FePt5 (Cmmm), no spin by N12 -> theoretical band gap 0.00 eV
Pd6SiC2 (P-6) by PBEsol -> density of states within about 0.2 eV of the Fermi level 0.315 states/eV per atom
BaYSe₂Cl (P4/mmm, tetragonal) by PBEsol -> volume 30.5 Å³ per atom
Ga₅Al₃Se₇S (P3m1, trigonal), sheared by +1.5% between the [112̄0] and [0001] axes by optB88-vdW -> theoretical smallest direct gap 0.854 eV